Computed values

With DFT (r2SCAN), we obtain for GeIn2O [I-42d] an enthalpy of formation of -0.57 eV/atom.